DFT results

Compound & Symmetry & Method & Result \\
\hline
Li6Sn4O11 (lithium tin oxide) & P-1, #2 & r2SCAN & average Bader volume per Li atom 3.2 Å³; average Bader volume per Sn atom 9.9 Å³; average Bader volume per O atom 15.1 Å³ \\
As1 La4 S3 & I4/mmm, #139 & r2SCAN+rVV10 & average Bader volume per La atom 22.7 Å³; average Bader volume per As atom 33.3 Å³; average Bader volume per S atom 28.8 Å³ \\
Hf-Mn-Fe compound Hf6MnFe5 & Immm, #71 & r2SCAN & average Bader volume per Hf atom 13.6 Å³; average Bader volume per Mn atom 16.2 Å³; average Bader volume per Fe atom 17.1 Å³ \\
Tl2PrSmS4 (thallium praseodymium samarium sulfide) & P2/m, #10 & r2SCAN+rVV10 & average Bader volume per Tl atom 30.3 Å³; average Bader volume per Pr atom 19.8 Å³; average Bader volume per Sm atom 18.0 Å³; average Bader volume per S atom 30.4 Å³ \\
Y4RhSn8 & Pmm2 & r2SCAN & average Bader volume per Y atom 17.4 Å³; average Bader volume per Rh atom 22.9 Å³; average Bader volume per Sn atom 29.8 Å³ \\
haydeeite (Cu3Mg(OH)6Cl2) & - & r2SCAN+U+rVV10 & average Bader volume per Cu atom 9.5 Å³; average Bader volume per Mg atom 4.9 Å³; average Bader volume per O atom 14.1 Å³; average Bader volume per H atom 2.3 Å³; average Bader volume per Cl atom 27.4 Å³ \\
LuMn6Ge6 (lutetium manganese germanide) & P6/mmm, #191 & r2SCAN & average Bader volume per Lu atom 13.7 Å³; average Bader volume per Mn atom 11.6 Å³; average Bader volume per Ge atom 17.2 Å³ \\
Ba3FeSn2O9 (barium iron tin oxide) & P-3m1, #164 & r2SCAN+U & average Bader volume per Ba atom 21.1 Å³; average Bader volume per Fe atom 7.2 Å³; average Bader volume per Sn atom 9.6 Å³; average Bader volume per O atom 12.7 Å³ \\
Al1 As1 N2 Ti4 & P-6m2, #187 & r2SCAN & average Bader volume per Ti atom 9.6 Å³; average Bader volume per Al atom 22.1 Å³; average Bader volume per As atom 19.8 Å³; average Bader volume per N atom 11.8 Å³ \\
Cu-Au-Ga compound Cu6Au5Ga & Cmmm, #65 & r2SCAN & average Bader volume per Cu atom 11.3 Å³; average Bader volume per Au atom 18.2 Å³; average Bader volume per Ga atom 13.1 Å³ \\
Sb1 Se4 Ta1 & C2/m, #12 & r2SCAN+rVV10 & average Bader volume per Ta atom 13.8 Å³; average Bader volume per Sb atom 20.1 Å³; average Bader volume per Se atom 29.9 Å³ \\
BaPb5Te6 & C2/m & r2SCAN+rVV10 & average Bader volume per Ba atom 28.4 Å³; average Bader volume per Pb atom 28.2 Å³; average Bader volume per Te atom 43.2 Å³ \\
Ir2ZrIn & I4/mmm & r2SCAN & average Bader volume per Ir atom 20.9 Å³; average Bader volume per In atom 14.6 Å³ \\
Mg-Ni-Ga compound Mg2Ni3Ga4 & Fmmm, #69 & r2SCAN & average Bader volume per Mg atom 6.0 Å³; average Bader volume per Ni atom 15.1 Å³; average Bader volume per Ga atom 18.6 Å³ \\
K2ZrO3 & Pnma & r2SCAN & average Bader volume per K atom 20.0 Å³; average Bader volume per Zr atom 11.8 Å³; average Bader volume per O atom 18.4 Å³ \\
ReIn2H5 & I4mm & r2SCAN+rVV10 & average Bader volume per Re atom 17.2 Å³; average Bader volume per In atom 25.2 Å³; average Bader volume per H atom 7.9 Å³ \\